DFT results

We ran r²SCAN on tI32-BaGe$_3$ and found that its average volume per atom is 24.6 A^3/atom.

When Pd$_9$Hf$_2$Sc (P4/mmm, No. 123) is calculated with r²SCAN, the intraband plasma frequency is 3.59 eV, the root mean square (RMS) electron velocity on the Fermi surface is 7.97 ×10⁵ m/s, the ρ·λ is 31.7 ×10⁻¹⁶ Ω m², the lowest free-carrier plasma energy is 3.50 eV, the maximum plasma frequency is 3.63 eV and the best-axis ρλ is 30.3 ×10⁻¹⁶ Ω m².

We ran r²SCAN on Sc3Zr2Ag3 (Immm) and found that its intraband plasma frequency is 3.34 eV, its root mean square (RMS) electron velocity on the Fermi surface is 3.00 ×10⁵ m/s, its ρ·λ is 14.4 ×10⁻¹⁶ Ω m², its lowest free-carrier plasma energy is 2.91 eV, its maximum plasma frequency is 3.62 eV and its best-axis ρλ is 13.2 ×10⁻¹⁶ Ω m².

We ran r²SCAN on CsCl-type CsF (Pm-3m) and found that its rigidity modulus is 11.5 GPa, its E-modulus is 30.7 GPa, its Poisson's ratio is 0.34, its density is 5.25 g/cc, its bulk modulus of elasticity is 31.4 GPa and its universal elastic anisotropy index is 11. When CsF (Fm-3m) is measured, the density is 4.64 g/cm³ (single crystal). When CsF (NaCl structure, Fm-3m) is measured, the shear modulus is 9.61 GPa (polycrystal, 298 K, Voigt-Reuss-Hill average of single-crystal constants, from single-crystal elastic constants), the Young's modulus is 25.41 GPa (polycrystal, 298 K, Voigt-Reuss-Hill average of single-crystal constants, from single-crystal elastic constants), the Poisson's ratio is 0.323 (polycrystal, 298 K, Voigt-Reuss-Hill average of single-crystal constants, from single-crystal elastic constants) and the bulk modulus is 23.89 GPa (298 K, from single-crystal elastic constants).

When GdLaS$_2$ (R$\bar{3}$m, No. 166) is calculated with r²SCAN, the partial DOS of La 5d states at E$_F$ per eV and La atom is 0.84, the partial DOS of La 4f states at E$_F$ per eV and La atom is 0.20, the partial DOS of Gd 5d states at E$_F$ per eV and Gd atom is 0.64, the partial DOS of Gd 4f states at E$_F$ per eV and Gd atom is 0.17 and the partial DOS of S 3p states at E$_F$ per eV and S atom is 0.064.

We ran r²SCAN on HfCuZnSn (Pmmm) and found that its R(450 nm) is 52 %, its R(550 nm) is 52 %, its R(633 nm) is 49 % and its R(650 nm) is 49 %.

When GaZrIr$_2$ (I4/mmm, No. 139) is calculated with r²SCAN, the ε″ (interband, 3 eV) is 23 and the ε″ (interband, 5 eV) is 15.

When ZrTaW4 (F-43m) is calculated with r²SCAN, the bulk modulus is 248 GPa.

We ran r²SCAN on Sr2MnPt3Ge4 (P-4m2) and found that its intraband plasma frequency is 4.26 eV, its root mean square (RMS) electron velocity on the Fermi surface is 5.93 ×10⁵ m/s, its ρ·λ is 16.5 ×10⁻¹⁶ Ω m², its lowest free-carrier plasma energy is 2.13 eV, its maximum plasma frequency is 5.00 eV and its best-axis ρλ is 12.1 ×10⁻¹⁶ Ω m².

We ran r²SCAN on Pd$_2$ThGe$_2$ (I4/mmm, No. 139) and found that its average Bader volume of Th is 22.6 Å^3, its average Bader volume of Pd is 18.6 Å^3 and its average Bader volume of Ge is 17.4 Å^3.

When Ni2FeGe (P21/m) is calculated with r²SCAN, the electron occupation of the 3d subshell per nickel atom is 8.9, the barycentre of the filled part of the Ni 3d band referenced to the Fermi energy is -2.15 eV, the electron occupation of the 3d subshell per iron atom is 6.7, the barycentre of the filled part of the Fe 3d band referenced to the Fermi energy is -3.06 eV, the electron occupation of the 4s subshell per germanium atom is 1.5 and the barycentre of the filled part of the Ge 4s band referenced to the Fermi energy is -10.12 eV.

When GaIrTa (P$\bar{6}$m2, No. 187) is calculated with r²SCAN, the average Bader volume of Ta is 13.5 Å^3, the average Bader volume of Ir is 19.6 Å^3 and the average Bader volume of Ga is 12.9 Å^3.

When ordered LaMg$_{0.5}$Zn$_{0.5}$ (P4/mmm, No. 123) is calculated with r²SCAN, the V$_{zz}$(La) is 1.15 ×10²¹ V/m², the La quadrupolar asymmetry parameter η$_Q$ is 0.00, the magnitude of e²qQ/h at the La site is 5.75 MHz, the highest NQR transition frequency for La is 1.23 MHz, the V$_{zz}$(Mg) is 0.23 ×10²¹ V/m² and the Mg quadrupolar asymmetry parameter η$_Q$ is 0.00.

We ran r2SCAN+rVV10 on BiAgNaBr$_5$ (C2/c, No. 15) and found that its electron occupation of the 4d subshell per silver atom is 9.9, its VBM-referenced center of mass of the occupied Ag 4d partial DOS is -1.88 eV, its electron occupation of the 6s subshell per bismuth atom is 2.0, its VBM-referenced center of mass of the occupied Bi 6s partial DOS is -9.70 eV, its electron occupation of the 6p subshell per bismuth atom is 2.0 and its electron occupation of the 4p subshell per bromine atom is 5.5.

We ran r²SCAN on PaLa$_2$Na$_3$S$_6$ (C2/m, No. 12) and found that its calculated bandgap is 0.00 eV.

We ran r2SCAN+rVV10 on GaZnCl$_4$ (P$\bar{1}$, No. 2) and found that its in-plane effective electron mass m*$_e$,∥ is 0.72 mₑ, its m$_e$* (DOS) is 1.8 mₑ, its conduction-band effective DOS at room temperature is 5.8e+19 cm^-3, its spacing of the two lowest CBs is 0.29 eV, its hole effective mass m$_p$* is 6.4 mₑ and its effective mass of holes within the layers is 8.1 mₑ.